DFT-PBEsol predicts that Ca6Mg6Pd11AuGa12 (P31m) has a density of electronic states g(E) within roughly 0.4 eV on either side of the Fermi level of 0.412 states/eV per atom.